1. antiperovskite AlTi3C: r2SCAN calculated band gap 0.0 eV